GGA-PBE run on Ti₂Ta₂CN (Cmm2, no. 35), 2/2 superlattice finished: density of states within about 0.4 eV of the Fermi energy = 0.481 states/eV per atom